DFT results

Calculations on TaGe [P63/mmc] with SCAN yield a DOS within ~0.2 eV of E$_F$ of 0.782 states/eV per atom and a mean Fermi speed of 4.202 10⁵ m/s.